Calculated properties

La₂Cu₂GeAl (P6̄m2, #187) (fixed La₂Cu₂GeSn cell) was studied in DFT-r2SCAN, where its DOS near EF (about ±0.2 eV) equals 0.782 states/eV per atom, its Drude ħω_p (rms average over x, y and z) equals 3.054 eV, its basal-plane Drude plasma energy ħω_p equals 3.418 eV, its intraband plasma energy for polarisation parallel to the c axis equals 2.147 eV, its ⟨ρλ⟩ (orientational average) equals 18.45 10⁻¹⁶ Ω m² and its basal-plane ρλ equals 16.18 10⁻¹⁶ Ω m². Within Stillinger-Weber (force field), Cd₆Se₃TeS₂ (P31m, #157) is found to have a K0 of 54 GPa.